DFT results

r²SCAN+rVV10 predicts that (cyclopentadienyl)tris(dimethylamido)hafnium adsorbed on a full inhibitor layer of thiophene (bound by thiophene → C4H3S* + ½ H2; 4.7 per nm²), less one molecule per cell, on bare (111) face of copper (cell footprint 1.48 nm²) (remark: the inhibitors move aside, over an unknown barrier) has a shortest N–H distance between the molecule and an inhibitor (N in the molecule, H in the inhibitor) of 2.47 Å, a Hf height of the precursor above the pristine layer's top heavy atom of 2.2 Å and a net QTAIM (Bader) charge of the adsorbed species of -0.02 e.